Simulation summary

TaNiGa (P31m), Sn substituting for Ga, 1 in 9 / HSE / substitution energy 1.09 eV
ilmenite CdSnO3 (R-3), Lu substituting for Sn, 1 in 8 / r²SCAN / substitution energy -2.41 eV